First-principles data

1. amorphous indium-gallium oxide (1:1 In:Ga), O atom (neighbours In at 2.07 Å (which has 5 O), In at 2.07 Å (6 O), In at 2.08 Å (6 O)), defect-free, quenched sample 2: LAK ΔSCF on r2SCAN geometries (remark: not checked against measurements; a learned potential made the glass) O 1s core-level binding energy shift relative to the O average in the defect-free film -0.52 eV
2. clean (0001) surface of ruthenium, reaction [C4H9S]* + HfI4 → I* + [C4H9S]HfI3 at a full inhibitor layer of butanethiol (bound by BuSH → C4H9S* + ½ H2; 5.7 per nm²), less one molecule per cell,, 1.57 nm² cell: r2SCAN+rVV10 (remark: not checked against measurements; the separated products may be too high) energy of the separated products relative to the separated reactants 0.20 eV
3. hfac ligand transfer from SiH$_{3}$OC(CF$_{3}$)(CHC(CF$_{3}$)(O))* to the Rh(211) surface to give SiH$_{3}$*, hfac: hexafluoroacetylacetonate: optB88-vdW//rev-vdW-DF2 (remark: not checked against measurements; a bond is so stretched that an adsorbate may be little more than its pieces) ΔE$_{rxn}$ (species adsorbed separately) -1.31 eV
4. the gas-phase reaction NbF5(NCMe) → NbF5 + MeCN, NCMe: acetonitrile: CCSD(T)//PBE0-D3(BJ) (remark: not checked against measurements) bond dissociation enthalpy at 298 K 84.9 kJ/mol
5. Be/Ge co-substituted wurtzite AlN with cation-site fractions of 8.33% Be and 8.33% Ge, stress-free, one quasi-random Al40Be4Ge4N48 cell: DFT-LDA piezoelectrically stiffened longitudinal sound velocity along the c axis 10.47 km s⁻¹
6. gaseous Mo(CF3)F5, name: pentafluoro(trifluoromethyl)molybdenum: ωB97M-V//ωB97X-D3(BJ) (remark: not checked against measurements) first vertical ionization energy 12.12 eV, adiabatic ionization energy (rearranged cation) 8.15 eV, vertical electron affinity 3.60 eV, adiabatic electron affinity E$_{ea}$ 4.43 eV, negative-ion vertical detachment energy 5.23 eV
7. Mg + Cu system (two neutral atoms in free space), lowest electronic state found, relative to the separate atoms: scalar-relativistic CCSD(T) (remark: not checked against measurements) E$_{int}$ at R = 1 Å 53.83 eV, E$_{int}$ at R = 1.1 Å 33.55 eV, E$_{int}$ at R = 1.2 Å 21.45 eV, E$_{int}$ at R = 1.3 Å 13.99 eV, E$_{int}$ at R = 1.4 Å 9.201 eV, E$_{int}$ at R = 1.5 Å 6.003 eV
8. SiF$_{2}$* → SiF* + F* on Ir(111): RPBE//rev-vdW-DF2 barrier height from the adsorbed reactant to the transition state 1.39 eV, E$_{a}$,app (from the gas-phase reactant) -1.25 eV
9. rutile TiO$_{2}$ with 2 Ti replaced by Gd and 1 oxygen vacancy in a supercell of 12 formula units, lowest arrangement found, stress-free, space group P1, the ideal rutile cell's axes a ≤ b: DFT (PBEsol) (remark: not checked against measurements; the rutile cell is partly reconstructed; the rutile cell can't hold a distortion that may lower it; the cell is polar, so this may be a frozen ferroelectric's response; undoped rutile TiO2 comes out much too soft; includes local shifts around the defects) ionic polarisation (point-charge model, formal valences) 12.6 μC cm⁻²
10. fragmentation of surface-bound SiH$_{2}$N(C(CH$_{3}$)(NCH(CH$_{3}$)$_{2}$))(CH(CH$_{3}$)$_{2}$) into the adsorbates N,N'-diisopropylacetamidinate and SiH$_{2}$ on the cobalt/silicon-terminated (110) face of CoSi$_{2}$, iPr-amd: N,N'-diisopropylacetamidinate: r2SCAN+rVV10//rev-vdW-DF2 (remark: not checked against measurements) ΔE$_{rxn}$ (species adsorbed separately) -0.28 eV
11. gas-phase dissociation Hf(NEtMe)2⁻ → Hf(NEtMe) + NEtMe⁻: ωB97M-V//ωB97X-D3(BJ) (remark: not checked against measurements; more diffuse functions might bind the anion more) energy of dissociation at 0 K 3.22 eV
12. bare (10-10) facet of hexagonal wurtzite ZnO, surface Zn atom (bonded to 3 O, and to N of the adsorbate; level with the adsorbate-free surface's top heavy atom; Zn-O 1.94 to 2.06 Å, Zn-adsorbate N 2.03 Å) beside the adsorbed product of the step Hf(NMe2)4 → Hf(NMe2)3* + NMe2*, coverage 0.75 per nm²: r2SCAN ΔSCF on r2SCAN+rVV10 geometries (remark: its lab check passed, but had no case like this; its calibration, in a metal, may not carry over; the product may have lower forms) Zn 2p3/2 core ionization energy (relative to the vacuum level of the surface with no adsorbate, calibrated using one experimental peak) 1026.57 eV
13. clean (110) surface of RuAl, surface Ru atom (bonded to H, 6 Al and 4 Ru, and to Si of the adsorbate; 0.1 Å above the adsorbate-free surface's top heavy atom; one of 2 alike) beside reacted SiH3Cl (split into SiH (on Ru), 2 × H (on Ru) and Cl (on Al and Ru)), coverage 1.00 per nm²: RPBE ΔSCF on r2SCAN+rVV10 geometries (remark: its lab check passed, but had no case like this; its calibration, in a metal, may not carry over; other products may be lower) Ru 3d5/2 XPS peak position on a Fermi-referenced binding-energy scale calibrated with one measured line 279.07 eV
14. amorphous In-Zn oxide (In:Zn = 5:1), O atom (bonded to 4 In; to 3 In without the defect; 2.99 Å from the defect) at interstitial H (charge -1; as a hydroxyl; nearest metals In at 2.4 Å, In at 2.6 Å, In at 2.6 Å, In at 2.9 Å and In at 3.0 Å): HSE06 on r2SCAN geometries (remark: such values missed their lab check; a learned potential made the glass; it may ionize in a larger cell; metals trap two of the electrons, and in HSE06 such forms are almost never as stable as charge +1; includes a lasting rearrangement of the glass) NQCC C_Q for ¹⁷O 3.05 MHz
15. vacancy of oxygen at the 180-degree domain wall on (100) in polar orthorhombic (Pca21) ZrO$_{2}$, with the tetragonal pattern reversed and the polar layers in register, charge +2, defect at (0.25, 0.75, 0.25) of the non-polar parent's cell, 3-fold O site, one defect per 51 Å² of wall, wall moving with oxygen crossing the cation plane: LDA on r2SCAN+rVV10 geometries (remark: not checked against measurements) pristine-wall migration barrier for the same area of wall 0.103 eV
16. cation–anion co-doped tetragonal ZrO$_{2}$ (P42/nmc) with Y on 6.25% of cation sites and F on 3.12% of anion sites, stress-free, one quasi-random Zr30Y2O62F2 cell: HSE06 on r2SCAN+rVV10 geometries (remark: not checked against measurements) highest occupied level relative to that of the polar Pca2_1 phase, aligned at the anions -0.18 eV, CBM relative to the polar Pca21 phase's CBM, anion-aligned 0.01 eV